With DFT (r2SCAN), we obtain for a two-dimensional structure of VWMoS6 (fixed NbWMoS6 cell) a density of electronic states g(E) within roughly 0.2 eV on either side of the Fermi level of 0.321 states/eV per atom.

Calculations on Pt6TaGeSi in P-6, No. 174 with DFT (PBEsol) yield a density of electronic states g(E) within roughly 0.2 eV on either side of the Fermi level of 0.327 states/eV per atom.

Calculations on indium suboxide in Pn-3m, No. 224 with DFT (PBE) yield a density of electronic states g(E) within roughly 0.2 eV on either side of the Fermi level of 0.542 states/eV per atom.

Calculations on Ti5CN4 in R-3m (on the lattice of Zr5CN4) with DFT (r2SCAN) yield a density of electronic states g(E) within roughly 0.2 eV on either side of the Fermi level of 0.564 states/eV per atom.

Calculations on vanadium dioxide in I41/amd, No. 141 (at 3 GPa) with DFT (r2SCAN) yield a density of electronic states g(E) within roughly 0.2 eV on either side of the Fermi level of 0.555 states/eV per atom, a spin polarization ratio near the Fermi energy of 100 % and a maximum spin magnetic moment on a single atom of 1.114 Bohr magnetons.

With DFT (PBE), we obtain for TiPt3Si3Ge in Pm, No. 6 (under uniaxial strain of +1% in the [010] direction) a density of electronic states g(E) within roughly 0.2 eV on either side of the Fermi level of 0.544 states/eV per atom.

Calculations on AuBO2 in R-3m, No. 166 with DFT (r2SCAN) (remark: doubtful) yield a density of electronic states g(E) within roughly 0.2 eV on either side of the Fermi level of 0.266 states/eV per atom.

Calculations on C54 titanium digermanide in Fddd, No. 70 ((001)-plane biaxial strain: -2.25%) with revTPSS yield a density of electronic states g(E) within roughly 0.2 eV on either side of the Fermi level of 0.370 states/eV per atom.